Simulation summary

compound; space group; case; theory; lattice thermal conductivity κ_L of an individual 100 nm crystallite along the a axis [W/(m K)]; b-axis κ_ph within one 100 nm crystallite [W/(m K)]; c-axis lattice thermal conductivity of a single 100 nm grain [W/(m K)]
molybdic anhydride (MoO3); P6_3; T/K = 300; r2SCAN; 4.6; 4.6; 6.2
CuSbO3F; P-1; T/K = 600; r2SCAN; 3.3; 2.6; 3.2